Calculated properties

monoclinic gallium oxide, N_O-N_O associate, lowest-energy configuration for each charge state
functional: hybrid DFT (HSE06)
remark: not checked against measurements
change in formation energy at a hydrostatic volume change of -1.5% (charge +2, Fermi level at the valence band top): 101 meV
change in formation energy at a hydrostatic volume change of +1.5% (charge +2, Fermi level at the valence band top): -105 meV
change in formation energy at -2% biaxial strain in the (001) plane (charge +2, Fermi level at the valence band top): 96 meV
change in formation energy at +2% biaxial strain in the (001) plane (charge +2, Fermi level at the valence band top): 93 meV
change in formation energy at -1% strain under uniaxial stress along [100] (charge +2, Fermi level at the valence band top): -73 meV
change in formation energy at +1% strain under uniaxial stress along [100] (charge +2, Fermi level at the valence band top): 78 meV

single interstitial In atom in a-InGaZnO4, E_F = E_CBM − E_g/2
functional: r2SCAN+rVV10 on r2SCAN geometries
remark: not checked against measurements; a learned potential made the glass
most stable charge state: 3 e

gaseous PS2, name: phosphorus disulfide
functional: ωB97M-V//ωB97X-D3(BJ)
S 3p share of the extra electron's orbital in the relaxed anion: 69 %
P 3p share of the extra electron's orbital in the relaxed anion: 16 %
P 3s share of the extra electron's orbital in the relaxed anion: 10 %
share of the extra electron's orbital in the relaxed anion that lies outside the free atoms' occupied shells: 5 %
root-mean-square radius of the extra electron's orbital in the relaxed anion: 2.0 Å

amorphous Si3N4 with 4.3 NH2 and 4.3 NH per nm², butanoic acid adsorbed, 1.16 nm² cell
functional: transition-state theory on rev-vdW-DF2//r2SCAN+rVV10
remark: not checked against measurements; one patch of a glass that a learned potential made; the slab has a lower form
Arrhenius activation energy of molecular desorption (250 °C): 0.96 eV
log10 of the rate constant of molecular desorption in s⁻¹ (150 °C): 6.8
log10 of the rate constant of molecular desorption in s⁻¹ (250 °C): 9.0
log10 of the rate constant of molecular desorption in s⁻¹ (350 °C): 10.4
log10 of the rate constant of molecular desorption in s⁻¹ (450 °C): 11.5

α-cristobalite SiO2(101) with 4.9 Q³ silanols/nm², Ta atom (in C10H31N5Ta; bonded to 5 N, and to O of the surface) of reacted Ta(NMe2)5 (turned into C10H31N5Ta (with H from the slab, on O)), adsorbed at a surface density of 0.61 × 10¹⁴ per cm²
functional: PBEsol ΔSCF on r2SCAN+rVV10 geometries
remark: not checked against measurements; other products may be lower; less sure for a transition metal in a compound
core-level Ta 4f7/2 binding-energy shift (relative to Ta bonded to 5 N in gaseous Ta(NMe2)5): 0.95 eV

self-trapped holes (a peroxide at charge +2) in amorphous In-Zn oxide (In:Zn = 1:1), on atoms within a few Å of an O site at the top of the valence band, originally bonded to Zn at 1.91 Å, Zn at 1.95 Å, In at 2.09 Å, Fermi level at the conduction band minimum, against the perfect film
functional: DD-PBE0
remark: a learned potential made the glass; not checked against measurements, and a related check on crystals missed; one site in one model
formation energy (charge +2): 3.53 eV

fourth transition state in the aqueous cleavage of the Si-O bond of Si(OSiH3)2Cl-OSiH3 (a cluster model of SiO2) by water, 3 further explicit waters, in pure water, associative path; at this point: Si-O breaks
functional: B3LYP-D4/C-PCM
Si-O distance (bond to the leaving group): 2.203 Å
magnitude of the imaginary frequency: 110 cm-1

F atom transfer from adsorbed CF3C(O)CC(CF)O to the Al-terminated θ-CuAl2(001) surface, leaving CC(O)CC(CF3)O*
functional: optB88-vdW//rev-vdW-DF2
remark: the same calculation in rev-vdW-DF2 missed its lab check; the surface itself rearranges
activation barrier from the adsorbed reactant: 0.28 eV